Simulation summary

formula; symmetry; system; functional; remark; result
BaCaZn; C2/m; (110) surface, 8.5 Å film; PBEsol; -; calculated band-gap energy 0.00 eV
B20 PtAl; P213; Zn substituting for Pt, 1 in 16; PBEsol; -; "cell parameter a 4.875 Å; mean distance between the dopant and its 7 nearest neighbours 2.686 Å; relative variation of the volume per atom 0.395 %"
tetragonal Sc3Ru2Au; P4/mmm; -; MACE-MPA-0 (machine-learned potential); without LO-TO splitting; highest optical phonon frequency at Γ 289 1/cm
HfTi7Al2N6; P3m1; B substituting for N (site 1 of 6), 16.7% B; HSE06; -; calculated HOMO-LUMO gap 0.000 eV
tetragonal ordered Zr0.5Ti0.5N; P4mm; substitutional Mo impurity at the Zr site (Mo_{Zr}) (site 4 of 4), 12.5% Mo; LDA; -; DOS near E_F (about ±0.4 eV) 0.431 states/eV per atom
CuBO2; I-42d; (110) surface, 9.1 Å film; HSE06; -; "average distance from each atom to its closest neighbor 1.586 Å; height difference between the highest and lowest nuclei in the film 8.464 Å; minimum distance between any two atoms 1.329 Å"
CoNiGe4; Fmmm; Al substituting for Ge, 1 in 16; HSE06; -; DOS near E_F (about ±0.4 eV) 0.261 states/eV per atom
rhombohedral In2Al3P4Sb; R3m; (11-20)-oriented surface, 4.1 Å film; sX-LDA; -; calculated band-gap energy 2.26 eV